Simulation summary

compound, case, method, Wiberg index of the scissile Si–C bond to the leaving group, IAO net charge q(Si) of the central atom [e], IAO charge on the leaving C [e]
"second transition state in the aqueous cleavage of the Si-C bond of SiF3-CH2Cl (a cluster model of a low-k film, as made or after a plasma) by HF", "3 further explicit waters, etchant at 1 mol/L, associative path; at this point: Si-C breaks and H transfer", ωB97M-V/SMD//B3LYP-D4, 0.30, 1.99, -0.72